r2SCAN-D4//rev-vdW-DF2 run on gaseous CuC14F21H12O8P2 in the saturated vapor over solid Cu2(C6H6F9O3P)4(O2CCF3)2 (C6H6F9O3P has SMILES FC(F)(F)COP(OCC(F)(F)F)OCC(F)(F)F), molecular crystal, space group P21/c, 2 formula units per primitive cell, an ordered model of a disordered crystal (remark: the same calculation in rev-vdW-DF2 missed its lab check on differences between like compounds; melting and decomposition are ignored; this method overstates metal-organics' vapor pressures, on average over tenfold; a very soft mode may overstate the entropy and pressure) finished: vapor mole fraction y_i at P_sat = 1 Torr = 0.84